Simulation summary

Within r2SCAN + SOC, holes in RbLiMoO4 [Cc] (remark: The holes are so heavy that they may hop rather than move in bands, which the calculation assumes) is found to have a max. power factor/τ (T = 300 K) of 8.1 ×10¹⁰ W/(m K² s), a max. power factor/τ (T = 600 K) of 8.4 ×10¹⁰ W/(m K² s) and a max. power factor/τ (T = 900 K) of 8.0 ×10¹⁰ W/(m K² s).

Within r2SCAN + SOC, Sr3Fe2MoO9 [P-3m1] is found to have a magnetocrystalline anisotropy (MCA) of 0.020 meV per magnetic atom.

A Ba_Au center in BaAu2O4 [I41/a] (in equilibrium with the phases into which the crystal would decompose) was studied in r2SCAN with HSE06 band edges, where its energy of defect formation with the Fermi level at the gap centre equals 2.21 eV.

Within DFT-r2SCAN, Y2Sc2Rh [C2/c] is found to have a T_CW of 57 K.